| crystal | space group | case | functional | remark | result |
|---|---|---|---|---|---|
| Ga5As3S3 | Pmm2 | O on As's site, site 1c at 0.5 0 0.26 | r²SCAN with HSE06 band edges | - | E(+/-) - E_VBM 0.89 eV; E_CBM - E(+/-) 0.82 eV |
| BaIn2Se4 | Fddd | iron atom occupying an indium lattice site, Wyckoff position 32h (0.09, 0.3, 0.25) | HSE06 | - | E(0/-) - E_VBM 1.49 eV; E_CBM - E(0/-) 1.19 eV |
| m-HfO2 | - | carbon–magnesium defect pair (C_O–Mg_Hf) | r²SCAN | - | E(2+/+) - E_VBM 2.61 eV; E(+/0) - E_VBM 2.60 eV; E(0/2-) - E_VBM 2.95 eV; E(2-/4-) - E_VBM 3.07 eV |
| RbHfF5 | Cmce | interstitial F | r²SCAN with HSE06 band edges | - | E(+/0) - E_VBM 1.12 eV; E_CBM - E(+/0) 7.99 eV; E(0/-) - E_VBM 2.72 eV; E_CBM - E(0/-) 6.39 eV |
| sanbornite (BaSi2O5) | - | arsenic atom occupying a silicon lattice site | r²SCAN with HSE06 band edges | - | E(+/-) - E_VBM 3.69 eV; E_CBM - E(+/-) 2.91 eV |
| CaIn2F8 | C2/m | zirconium atom occupying an indium lattice site | r²SCAN with HSE06 band edges | further charges may be stable | E(+/0) - E_VBM 5.50 eV; E_CBM - E(+/0) 1.40 eV |
| ordered CuAlTe0.5S1.5 | C2 | missing sulfur atom, crystallographic site 4c, frac. coords. [0.25, 0.28, 0.74] | HSE06 | further charges may be stable | E(2+/0) - E_VBM 0.60 eV; E_CBM - E(2+/0) 1.78 eV; E(0/-) - E_VBM 1.64 eV; E_CBM - E(0/-) 0.74 eV; E(-/2-) - E_VBM 2.28 eV; E_CBM - E(-/2-) 0.10 eV |
| chalcopyrite AgGaSe2 | - | missing silver atom | HSE06 | - | E(0/-) - E_VBM 0.05 eV; E_CBM - E(0/-) 1.39 eV |